Simulation summary

Task: estimate the GFN1-xTB (tight binding) result for AlB5N6 (space group P3m1, #156) (-2.4% (10-10) biaxial strain).
Answer: E_strain 19.52 meV/atom and average in-plane stress (tensile positive) -20.16 GPa

Task: estimate the CHGNet 0.3.0 (machine-learned potential) result for CuMoFe2Pt4 (space group P4/mmm, #123) (+0.75% (001) biaxial strain).
Answer: E_strain 0.381 meV/atom and average in-plane stress (tensile positive) 0.555 GPa

Task: estimate the PET-MAD-S 1.6 (machine-learned potential) result for Mg2Cd2HgTe5 (space group Cm, #8) (+1% (001) biaxial strain).
Answer: E_strain 0.907 meV/atom and average in-plane stress (tensile positive) 0.413 GPa

Task: estimate the EAM (force field) result for L10 NiFe (+3% [100] uniaxial strain) (remark: not the ground state).
Answer: E_strain 5.067 meV/atom and axial stress under uniaxial loading (tensile positive) 4.459 GPa

Q: What does BLYP+D3 give for kesterite-type CZTSe (under +4.5% shear between [100] and [001])?
A: The E_strain is 5.104 meV/atom and the tangential stress is 1.554 GPa.

Task: estimate the PBEsol result for AgC5N6H3 (space group P21/c) (+1.2% uniaxial strain along [001]) (remark: doubtful: the cell isn't fully relaxed).
Answer: E_strain 0.233 meV/atom and axial stress under uniaxial loading (tensile positive) 0.574 GPa

Q: What does MACE-MPA-0 (machine-learned potential) give for SrCu2O3 (space group Cmmm, #65) (+1.5% [001] uniaxial strain)?
A: The E_strain is 0.878 meV/atom and the axial stress under uniaxial loading (tensile positive) is 1.349 GPa.

Task: estimate the r2SCAN+rVV10 result for rock-salt calcium oxide (space group Fm-3m, #225) (+2.4% [110] uniaxial strain).
Answer: E_strain 4.546 meV/atom and axial stress under uniaxial loading (tensile positive) 4.581 GPa

Task: estimate the r2SCAN result for In4GaAlAs6 (space group Cm, #8) (-0.8% (001) biaxial strain).
Answer: E_strain 1.423 meV/atom and average in-plane stress (tensile positive) -1.055 GPa

Q: What does rev-vdW-DF2 give for TaSn2PtS8 (space group P2/m, #10) (-1% (001) biaxial strain)?
A: The E_strain is 2.100 meV/atom and the average in-plane stress (tensile positive) is -1.579 GPa.

Q: What does MACE-MPA-0 (machine-learned potential) give for Mn2FePtPd2 (space group P4mm, #99) (+1.5% [110] uniaxial strain) (remark: not the ground state)?
A: The E_strain is 1.224 meV/atom and the axial stress under uniaxial loading (tensile positive) is 1.754 GPa.

Task: estimate the N12 result for In4Al2NAs5 (space group P3m1) (-3% biaxial strain in the (0001) plane, other dimensions held).
Answer: E_strain 22.30 meV/atom and average in-plane stress (tensile positive) -5.194 GPa

Task: estimate the CHGNet 0.3.0 (machine-learned potential) result for V3GeN (space group Cmcm) (+3.6% biaxial strain in the (001) plane).
Answer: E_strain 10.43 meV/atom and average in-plane stress (tensile positive) 4.204 GPa

Q: What does PBEsol give for 4H-Ge (space group P63/mmc) (+2% uniaxial strain along [0001])?
A: The E_strain is 3.902 meV/atom and the axial stress under uniaxial loading (tensile positive) is 2.654 GPa.

Task: estimate the SevenNet-l3i5 (machine-learned potential) result for LiYbCd (space group P-6m2, #187) (-1.5% [11-20] uniaxial strain).
Answer: E_strain 0.711 meV/atom and axial stress under uniaxial loading (tensile positive) -0.570 GPa

Task: estimate the MACE-MPA-0 (machine-learned potential) result for Zr2N2Te (space group P-3m1, #164) (ε = +1.5% along [11-20], all other strain components zero).
Answer: E_strain 2.586 meV/atom and axial stress under uniaxial loading (tensile positive) 3.208 GPa

Q: What does PET-OMat-S (machine-learned potential) give for CrIr3 (space group Pm-3m, #221) (+0.75% [111] uniaxial strain)?
A: The E_strain is 1.430 meV/atom and the axial stress under uniaxial loading (tensile positive) is 4.371 GPa.

Task: estimate the r2SCAN result for NaLiGeTeO6 (space group R3, #146) (+1% (0001) biaxial strain).
Answer: E_strain 2.238 meV/atom and average in-plane stress (tensile positive) 3.428 GPa

Q: What does r2SCAN give for YMn3Ga9 (space group C2/m, #12) (ε = +3% along [001], all other strain components zero) (remark: doubtful)?
A: The E_strain is 5.554 meV/atom and the axial stress under uniaxial loading (tensile positive) is 3.404 GPa.

Task: estimate the EAM (force field) result for Al (aluminum) (space group Fm-3m, #225) (under +2.25% shear between [001] and [110]).
Answer: E_strain 0.831 meV/atom and tangential stress 0.713 GPa

Task: estimate the PET-MAD-S 1.6 (machine-learned potential) result for anti-K2NiF4-type K4OBr2 (ε = +3% along [110], all other strain components zero).
Answer: E_strain 2.302 meV/atom and axial stress under uniaxial loading (tensile positive) 0.770 GPa

Task: estimate the PBEsol result for Pb3Sn3Se4Te2 (space group C2/m) (+6.75% shear strain between [010] and [001]).
Answer: E_strain 6.749 meV/atom and tangential stress 1.066 GPa

Task: estimate the r2SCAN result for BaPdS2 (space group Cmcm, #63) (-1% (001) biaxial strain).
Answer: E_strain 1.930 meV/atom and average in-plane stress (tensile positive) -1.115 GPa

Task: estimate the EAM (force field) result for TaW5Mo4 (space group P4/mmm) (+3% biaxial strain in the (001) plane, other dimensions held).
Answer: E_strain 56.92 meV/atom and average in-plane stress (tensile positive) 17.86 GPa

Task: estimate the PBEsol result for TiWO5 (space group Pmc21, #26) (+0.75% [100] uniaxial strain).
Answer: E_strain 0.328 meV/atom and axial stress under uniaxial loading (tensile positive) 1.052 GPa

Q: What does PET-OMat-S (machine-learned potential) give for MgScIr4 (space group F-43m, #216) (-1% [111] uniaxial strain)?
A: The E_strain is 1.516 meV/atom and the axial stress under uniaxial loading (tensile positive) is -2.913 GPa.

Q: What does PET-OMat-S (machine-learned potential) give for MgV2P2O10 (space group C2/m, #12) (+2% [010] uniaxial strain)?
A: The E_strain is 3.548 meV/atom and the axial stress under uniaxial loading (tensile positive) is 4.504 GPa.

Task: estimate the r2SCAN+D3(BJ) result for 2H beta-gallium selenide (+1% [11-20] uniaxial strain).
Answer: E_strain 0.676 meV/atom and axial stress under uniaxial loading (tensile positive) 0.957 GPa

Q: What does MACE-MPA-0 (machine-learned potential) give for Mg4Zn3CdSe8 (space group C2) (+4.5% uniaxial strain along [001])?
A: The E_strain is 7.925 meV/atom and the axial stress under uniaxial loading (tensile positive) is 2.140 GPa.

Task: estimate the rVV10 result for C10H8Br2F2Sb2Pt (space group P-1, #2) (-1% (100) biaxial strain).
Answer: E_strain 0.296 meV/atom and average in-plane stress (tensile positive) -0.343 GPa

Task: estimate the r2SCAN result for Ga5PAs4 (space group Imm2, #44) (-1.5% (001) biaxial strain).
Answer: E_strain 4.348 meV/atom and average in-plane stress (tensile positive) -2.050 GPa

Task: estimate the EAM (force field) result for Ta2Co (space group I4/mcm, #140) (-1.5% [110] uniaxial strain).
Answer: E_strain 2.141 meV/atom and axial stress under uniaxial loading (tensile positive) -2.845 GPa